At the r2SCAN+rVV10 level, K2PaS6U (P4/mmm) shows a number of electrons in occupied 3p states per K atom of 6.0, a barycentre of the filled part of the K 3p band referenced to the valence band edge Ev of -13.32 eV, a number of electrons in occupied 6d states per Pa atom of 2.8, a number of electrons in occupied 5f states per Pa atom of 1.7, a barycentre of the filled part of the Pa 5f band referenced to the valence band edge Ev of -1.66 eV and a number of electrons in occupied 6d states per U atom of 2.7. At the r2SCAN+U level, FeIn3Na4O8 (R-3m) shows an in-plane electron effective mass m*ab of 0.65 m_0 and an electron effective mass along c of 1.3 m_0. According to DFT-r2SCAN, Fe4In9Sc11 (Cmmm) has a partial DOS of Sc 3d states at EF per eV and Sc atom of 0.54, a partial DOS of Fe 3d states at EF per eV and Fe atom of 0.55, a partial DOS of In 5s states at EF per eV and In atom of 0.010 and a partial DOS of In 5p states at EF per eV and In atom of 0.21. According to DFT-r2SCAN, Cu4LaSn4Y (P4mm) has a number of electrons in occupied 3d states per Cu atom of 9.7, an occupied Cu 3d band centre relative to EF of -3.41 eV, a number of electrons in occupied 5s states per Sn atom of 1.4, an occupied Sn 5s band centre relative to EF of -7.75 eV, a number of electrons in occupied 5p states per Sn atom of 3.1 and an occupied Sn 5p band centre relative to EF of -3.07 eV. According to DFT-r2SCAN, AlN2Ti3 MAX phase has an imaginary part of the interband dielectric function at 3 eV of 10 and an imaginary part of the interband dielectric function at 5 eV of 9.7. At the DFT-r2SCAN level, La2MgCoSn (P4/mmm) shows a bare intraband plasma frequency ħω_p of 3.32 eV, a minimum unscreened plasma energy over polarizations of 2.59 eV, a lowest plasmon frequency of 12.26 eV, a total solar absorptance of an opaque surface of 43 %, a visible light transmission (VLT) through a 10 nm film of 31 % and a hyperbolic bandwidth of 0.00 eV. According to r2SCAN+U shifted to the HSE06 gap, double perovskite CrLa2MnO6 has a refractive index n for 589 nm light polarised at 62° to the c axis of 2.29, a n (E ∥ b, λ = 589 nm) of 2.35 and a 589 nm refractive index along an indicatrix axis inclined at 26° to a of 2.37. At the DFT-r2SCAN level, GaNb2Ti (P4/mmm) shows an E_f of -0.28 eV atom⁻¹.